First-principles data

Task: estimate the r2SCAN on HSE06 geometries result for the complex formed by Zr on the Al site and Ge on the Al site (ZrAl–GeAl) in w-aluminum nitride (charge +1, spin 1/2, about Cs symmetry, nucleus: Al with 4 N at 1.85 to 1.90 Å, 3.2 Å from the atom with the most spin, mean of 2 alike) (remark: this charge is never the stable one; the sign means little, as η is near 1).
Answer: e²qQ/h of ²⁷Al 2.66 MHz

Q: What does binary-encounter-Bethe (BEB) theory on G0W0 levels//ωB97X-D3(BJ) give for gaseous FeF2(CO)3 (name: tricarbonyldifluoroiron) (remark: not checked against measurements)?
A: The electron-impact TICS at 10 eV is 0.0412 Å², the electron-impact TICS at 12 eV is 0.167 Å², the electron-impact TICS at 15 eV is 0.871 Å², the electron-impact TICS at 20 eV is 3.03 Å², the electron-impact TICS at 30 eV is 7.51 Å² and the electron-impact TICS at 50 eV is 12.2 Å².

Q: What does r2SCAN meta-GGA give for Mg-doped polar orthorhombic Hf₀.₂₅Zr₀.₇₅O₂ (Pca2₁) with Mg on 3.12% of cation sites and charge-compensating vacancies on 1.56% of O sites (zero stress, one Zr₂₄Hf₇MgO₆₃ SQS supercell, coherent switching, oxygen moving across the cation planes, Pbcm pathway) (remark: the same calculation in r2SCAN+rVV10 missed its lab check; real films switch at far lower fields)?
A: The forward intrinsic coercive field (maximum-slope estimate from the switching path) is 15.1 MV/cm and the intrinsic coercive field from the maximum slope of the switching path, backward is 15.2 MV/cm.

Q: What does HSE06 hybrid DFT give for a near-interface interstitial O atom in the Al₂SiO₅-on-GaN(0001) stack (4.6 Å into a-Al₂SiO₅, interface 2 = N-face (0001̄) GaN in contact with Al₂SiO₅, 2 Al + 1 O bonding in the 0 charge state, 2 Al bonding in the -2 charge state) (remark: one site in one model; a metastable level; includes a wider rearrangement of the stack; the defect moves or rebonds away from this site; its depth differs with its charge; this method missed its lab check; includes rebonding)?
A: The optical (vertical) defect level for charge -1 → -2, referenced to the valence band edge of GaN is 3.74 eV, the E_relax after vertical transition (-1 → -2) is 2.80 eV and the total mass-weighted displacement, -1/-2 is 20.2 amu^½ Å.

Task: estimate the LC-ωPBE-D3(BJ)/SMD//B3LYP-D4 result for the aqueous cleavage of the Ge-O bond of Ge(GeH3)3-OH (a cluster model of germanium) by HF2⁻ (associative attack at 1 molar etchant, with 3 more water molecules included explicitly) (remark: this method missed its lab check; no saddle was found, so a constrained structure stands in for it; in ωB97M-V/SMD it lies below a neighboring minimum, so is no barrier from that side).
Answer: ΔG_TS1 relative to the sum of the isolated reactants (Ge–F bond making, T = 25 °C) 40.8 kJ/mol

Q: What does HSE06 hybrid DFT give for interstitial H at the interface between SiO₂ and Si₀.₇₅Ge₀.₂₅(110) strained to the Si lattice (z = 0.4 Å into a-SiO₂ (z = 0 at interface 1), nearest bonded atoms 1 Si at q = +1 and 1 Si at q = -1) (remark: one site in one model; its rebonding leaves an atom further out short of a bond; this method missed its lab check)?
A: The defect transition level (+1/-1) above EV of Si₀.₇₅Ge₀.₂₅ is 0.52 eV, the (+1/-1) charge transition level below the CBM of Si₀.₇₅Ge₀.₂₅ is 0.37 eV, the +1/-1 CTL referenced to the VBM of amorphous SiO₂ is 4.33 eV and the (+1/-1) charge transition level below the CBM of amorphous SiO₂ is 3.14 eV.

Q: What does ωB97M-V//r2SCAN+rVV10 give for the etch step *Ga + *SbH2 + HF(g) → *Ga-F + SbH3(g) (HF turning SbH2 into SbH3; once the site has reacted with 2 HF) on clean GaSb(110) (surface unit cell of 1.58 nm²) (remark: not checked against measurements; a higher saddle may lie on the way; the reference surface relaxed to a lower form)?
A: The forward activation barrier starting from the adsorbed reactant is 0.95 eV, the transition-state energy relative to the separated reactants is 0.48 eV and the reverse barrier height referenced to the adsorbed products is 0.23 eV.

Task: estimate the DFT (PBEsol) result for HfO₂ in the orthorhombic Pbcn structure with 3.12% Si and 3.12% Ce substitution on the cation sublattice (relaxed lattice parameters and positions (zero stress), one Hf₃₀SiCeO₆₄ SQS, no configurational averaging) (remark: not checked against measurements).
Answer: ΔE vs. Pca2_1 45.9 meV per formula unit

Task: estimate the HSE06 hybrid DFT result for the complex formed by Ca on the Ga site and Ca on the Ga site (CaGa–CaGa) in wurtzite gallium nitride (P6₃mc) (charge -1, spin 1/2, about Cs symmetry, nucleus: Ga with 4 N at 1.94 to 1.96 Å, 3.36 Å from the atom with the most spin) (remark: the isotropic part lacks core polarization).
Answer: smallest-magnitude principal value of the ⁶⁹Ga hyperfine tensor -8.10 MHz, intermediate-magnitude principal value of the ⁶⁹Ga hyperfine tensor -9.32 MHz and gallium-69 hyperfine parameter along the principal axis of strongest coupling -9.63 MHz

Task: estimate the DFT (PBEsol) result for wurtzite GaN alloyed with Be and Ge at 25% and 25% of the cation sites, respectively (relaxed lattice parameters and positions (zero stress), one Ga₂₄Be₁₂Ge₁₂N₄₈ SQS, no configurational averaging) (remark: not checked against measurements).
Answer: k_t² 0.7 %

Task: estimate the rev-vdW-DF2 result for Ru(Me-amd)2(CO)2 adsorbed on Al-terminated RuAl(100) precovered with 22.3 Ru per nm² (1.61 nm² cell, Me-amd: N,N'-dimethylacetamidinate) (remark: this method missed its lab check on clean surfaces; an adsorbed state may be short-lived; the search may have missed a lower arrangement of the layer).
Answer: adsorption energy E_ads (negative = bound) -6.71 eV

Q: What does r2SCAN+rVV10//rev-vdW-DF2 give for SiHCl3 adsorbed on Co/Si-terminated CoSi(100) precovered with 1.3 iPr-amd per nm² (1.56 nm² cell, iPr-amd: N,N'-diisopropylacetamidinate) (remark: the same calculation in rev-vdW-DF2 missed its lab check on clean surfaces; the slab's lower magnetic state isn't used)?
A: The adsorption energy E_ads (negative = bound) is -0.58 eV.